Compound	Symmetry	Case	Theory	Remark	WF [eV]
Ge2Sb4STe7	Pm	sheet, 2 layers	PBEsol	doubtful	5.38
TiIr8 (110)	I4/mmm	23.0 Å thin film	PBEsol	-	5.36
RhBi4 (110)	P4/nbm	6.6 Å thin film	HSE12s	-	4.10
Ta2Fe3Co (10-10)	P63/mmc	4.1 Å thin film	r2SCAN	-	4.22
ScTiCo2	-	(110) film, about 8 Å thick, with Y for the outermost Sc	r2SCAN	doubtful	3.42
BaAgZn2 (11-20)	R3m	6.7 Å thin film	PBEsol	-	2.48
TaPdZn2	P4/mmm	(110) surface, 10.1 Å film	PBEsol	-	4.57
CoCu6Al (11-20)	R-3m	10.1 Å thin film	HISS	doubtful	4.68
La3Pd2NiSn3 (10-10)	P-62m	13.1 Å thin film	r²SCAN+rVV10	-	2.76
YHg3 (0001)	P63/mmc	9.7 Å thin film	HSE06	-	3.96
Co5Si	P4/mmm	(110) surface, 5.4 Å film	r2SCAN	-	4.60
FePtCu2 (100)	I-4m2	5.5 Å thin film	r²SCAN+rVV10	-	4.81
Ir2Rh (001)	Immm	8.1 Å thin film	PBEsol	-	4.98
Ti3Cu2 (110)	I4/mmm	8.7 Å thin film	HISS	-	4.44
MgAg3Ga3	-	film, in (10-11) orientation,, ~13 Å thick, indexed on the ordered crystal's axes, outermost Ag replaced by Zn	r2SCAN	-	4.18
Nb2CSe2	P-3m1	sheet, 2 layers	HSE06+D3(BJ)	doubtful	5.19